Crystal & Symmetry & Theory & Result \\
\hline
CsBrClF & Cm & DFT-r2SCAN & density 3.71 g/cm³; energy above competing phases 22 meV/atom; cohesive energy 2.61 eV/atom \\
AuPt$_{2}$ & P6$_{3}$mc & DFT-r2SCAN & density 20.33 g/cm³; energy above competing phases 51 meV/atom; cohesive energy 4.85 eV/atom; states at Fermi level 1.13 per eV per atom \\
In$_{2}$Ba$_{3}$As$_{4}$ & C2/c & r2SCAN+rVV10 & density 5.42 g/cm³; energy above competing phases -23 meV/atom; cohesive energy 3.77 eV/atom \\
GaCuSi$_{2}$As$_{4}$ & I$\bar{4}$ & DFT-r2SCAN & density 4.83 g/cm³; energy above competing phases -13 meV/atom; cohesive energy 3.65 eV/atom \\
ordered Zr$_{1.5}$Ti$_{0.5}$GeO$_{6}$ & C2 & DFT-r2SCAN & density 5.75 g/cm³; energy above competing phases 0 meV/atom; cohesive energy 6.58 eV/atom \\
SnBeB$_{2}$O$_{5}$ & P2$_{1}$/c & DFT-r2SCAN & density 3.93 g/cm³; energy above competing phases 17 meV/atom; cohesive energy 6.13 eV/atom \\
ordered K$_{0.5}$Na$_{0.5}$H & I4$_{1}$/amd & rev-vdW-DF2 & density 1.46 g/cm³; energy above competing phases 33 meV/atom \\
RuTcTa$_{2}$ & Fm$\bar{3}$m & DFT-r2SCAN & density 14.75 g/cm³; energy above competing phases 32 meV/atom; cohesive energy 7.59 eV/atom; states at Fermi level 0.68 per eV per atom \\